Simulation summary

formula; symmetry; functional; result
cesium dichlorobromide (CsBrCl₂); R3̄m; DFT-r2SCAN; electronic part of the relative permittivity (ε_el) 3.31
Bi2O2S; Pnnm; DFT-r2SCAN; "electronic part of the relative permittivity (ε_el) 9.23; lowest zone-center optical phonon frequency 17 cm^-1; frequency of the highest optical mode at the Γ point (LO–TO splitting included) 546 cm^-1; mean polar phonon frequency 45 cm^-1"
cesium heptafluoroxenate (CsXeF₇); P2₁3; DFT-r2SCAN; "electronic part of the relative permittivity (ε_el) 2.44; lowest zone-center optical phonon frequency 36 cm^-1; frequency of the highest optical mode at the Γ point (LO–TO splitting included) 567 cm^-1; mean polar phonon frequency 65 cm^-1"
CsSnBr3; I4/mcm; DFT-r2SCAN; electronic part of the relative permittivity (ε_el) 5.88
Cs₂Na₂ZrTe₄; C222; DFT-r2SCAN; electronic part of the relative permittivity (ε_el) 4.09
thallium metavanadate (TlVO₃); Cm; DFT-r2SCAN; electronic part of the relative permittivity (ε_el) 6.29
Sr₂CaF₆; Immm; DFT-r2SCAN; "electronic part of the relative permittivity (ε_el) 2.17; wavenumber of the softest optical phonon 117 cm^-1; maximum vibrational wavenumber 421 cm^-1"
TaO(PO4); Imm2; DFT-r2SCAN; "electronic part of the relative permittivity (ε_el) 3.90; lowest zone-center optical phonon frequency 42 cm^-1; frequency of the highest optical mode at the Γ point (LO–TO splitting included) 1227 cm^-1; mean polar phonon frequency 233 cm^-1"
cesium phosphate (Cs₃PO₄); R3m; DFT-PBEsol; "electronic part of the relative permittivity (ε_el) 2.94; lowest zone-center optical phonon frequency -14 cm^-1; frequency of the highest optical mode at the Γ point (LO–TO splitting included) 1018 cm^-1"
NaIn₂AlF₆; Fm3̄m; DFT-HSE06; "electronic part of the relative permittivity (ε_el) 3.01; lowest zone-center optical phonon frequency 38 cm^-1; frequency of the highest optical mode at the Γ point (LO–TO splitting included) 593 cm^-1"
Cs₂LuCuBr₆; Fm3̄m; DFT-r2SCAN; "electronic part of the relative permittivity (ε_el) 3.66; wavenumber of the softest optical phonon 27 cm^-1; frequency of the highest optical mode at the Γ point (LO–TO splitting included) 184 cm^-1; local-mode frequency of copper with the rest of the lattice clamped 49 cm^-1"
Rb₂PtI₄; P4/mmm; DFT-r2SCAN; electronic part of the relative permittivity (ε_el) 3.31
ScAlCO; R-3m; DFT-r2SCAN; "electronic part of the relative permittivity (ε_el) 7.83; wavenumber of the softest optical phonon 136 cm^-1; frequency of the highest optical mode at the Γ point (LO–TO splitting included) 784 cm^-1; greatest of the three principal refractive indices 2.89; maximum principal-axis Born charge Z* for Sc 5.31 e"
sodium hexafluorophosphate (NaPF₆); R3̄; DFT-r2SCAN; electronic part of the relative permittivity (ε_el) 1.61
ZrSnF₆; Fm3̄m; DFT-r2SCAN; "electronic part of the relative permittivity (ε_el) 2.31; lowest zone-center optical phonon frequency -13 cm^-1; frequency of the highest optical mode at the Γ point (LO–TO splitting included) 605 cm^-1"
NaBeH₃; Immm; DFT-HSE06; "electronic part of the relative permittivity (ε_el) 2.58; lowest zone-center optical phonon frequency -277 cm^-1; frequency of the highest optical mode at the Γ point (LO–TO splitting included) 1866 cm^-1"
Pb₂SnIF₅; Cm; DFT-r2SCAN; "electronic part of the relative permittivity (ε_el) 4.23; lowest zone-center optical phonon frequency 34 cm^-1; frequency of the highest optical mode at the Γ point (LO–TO splitting included) 393 cm^-1; smallest eigenvalue of the total (electronic + ionic) static dielectric tensor 13.88"
tetragonal trisodium phosphate; -; DFT-r2SCAN; "electronic part of the relative permittivity (ε_el) 2.28; lowest zone-center optical phonon frequency 38 cm^-1; frequency of the highest optical mode at the Γ point (LO–TO splitting included) 1112 cm^-1"
NaBeSb; P6₃/mmc; DFT-r2SCAN; electronic part of the relative permittivity (ε_el) 8.64
TlSrPS₄; P2₁/m; DFT-r2SCAN; electronic part of the relative permittivity (ε_el) 4.70